Calculated properties

[MS-PBEl] Ge₇Si₅ in #6: mean atomic volume = 21.7 Å³ per atom
[r²SCAN] CuIn₄O₇ in #12, at a pressure of 4 GPa: mean atomic volume = 12.9 Å³ per atom